Computed values

With PBEsol+D3(BJ), we obtain for ordered GaP$_{0.6}$As$_{0.4}$ (space group I-4m2) a formation energy of -0.32 eV atom⁻¹.
With DFT (PBEsol), we obtain for ordered Ge$_{0.5}$Si$_{0.5}$O$_{2}$ (space group C2) (remark: doubtful) a theoretical E$_{g}$^dir of 4.334 eV.
Calculations on wurtzite CSi ([0001] axis strained uniaxially by -0.5%) with MACE-MPA-0+D3(BJ) (machine-learned potential) yield a strain energy per atom of 0.507 meV per atom and a stress along the uniaxial loading direction (positive for tension) of -3.160 GPa.
Calculations on PbCO4 (space group P4/nbm) with MACE-MPA-0 (machine-learned potential) yield a formation energy of -0.99 eV atom⁻¹.